DFT results

Task: estimate the r2SCAN+rVV10 result for Cs₂H₂Po (C2/c, no. 15).
Answer: electron effective mass for density of states calculations 1.6 m_e, effective DOS Nc (T = 300 K) 5e+19 cm⁻³, ΔE to next CB 0.28 eV, hole mass 3.0 m_e, valence-band density-of-states effective mass 10 m_e and Nv at room temperature 8.2e+20 cm⁻³

Task: estimate the r2SCAN+U+rVV10 result for Tl3FeCl5 (I422).
Answer: electron effective mass for density of states calculations 6.7 m_e, effective DOS Nc (T = 300 K) 4.3e+20 cm⁻³, energy of the next same-spin conduction band above the lowest conduction band 0.11 eV, valence-band density-of-states effective mass 21 m_e, Nv at room temperature 2.3e+21 cm⁻³ and energy offset ΔE to the next same-spin valence band 0.16 eV

Task: estimate the DFT (r2SCAN) result for NbBa₃O₆ (P1, no. 1).
Answer: electron effective mass for density of states calculations 7.7 m_e, effective DOS Nc (T = 300 K) 5.3e+20 cm⁻³, energy of the next same-spin conduction band above the lowest conduction band 2.84 eV, energy distance to the bottom of the conduction band of opposite spin 2.80 eV, hole mass 4.3 m_e and valence-band density-of-states effective mass 5.5 m_e

Task: estimate the r2SCAN+rVV10 result for C₇H₉LiO₉S (P1̄, no. 2).
Answer: electron effective mass for density of states calculations 7.4 m_e, effective DOS Nc (T = 300 K) 5.1e+20 cm⁻³, ΔE to next CB 0.18 eV, hole mass 5.6 m_e, valence-band density-of-states effective mass 6.5 m_e and Nv at room temperature 4.1e+20 cm⁻³

Task: estimate the r2SCAN+rVV10 result for OsO₃F₂ (P2₁/c, no. 14).
Answer: electron effective mass for density of states calculations 4.7 m_e, effective DOS Nc (T = 300 K) 2.6e+20 cm⁻³, ΔE to next CB 0.00 eV, hole mass 9.4 m_e, valence-band density-of-states effective mass 14 m_e and Nv at room temperature 1.4e+21 cm⁻³

Task: estimate the r2SCAN+U result for FeMgF₅ (P2₁/c, no. 14).
Answer: electron effective mass for density of states calculations 49 m_e, effective DOS Nc (T = 300 K) 8.6e+21 cm⁻³, energy of the next same-spin conduction band above the lowest conduction band 0.00 eV, hole mass 19 m_e, valence-band density-of-states effective mass 20 m_e and Nv at room temperature 2.2e+21 cm⁻³

Task: estimate the DFT (r2SCAN) result for ZnSrOS (Pca2₁, no. 29).
Answer: electron effective mass for density of states calculations 0.33 m_e, effective DOS Nc (T = 300 K) 4.7e+18 cm⁻³, ΔE to next CB 0.53 eV, hole mass 1.5 m_e, valence-band density-of-states effective mass 1.6 m_e and Nv at room temperature 4.9e+19 cm⁻³

Task: estimate the DFT (r2SCAN) result for GaZn₂SbO₆ (R3, no. 146).
Answer: electron effective mass for density of states calculations 0.25 m_e, effective DOS Nc (T = 300 K) 3e+18 cm⁻³, ΔE to next CB 4.31 eV, hole mass 3.4 m_e, valence-band density-of-states effective mass 7.0 m_e and Nv at room temperature 4.7e+20 cm⁻³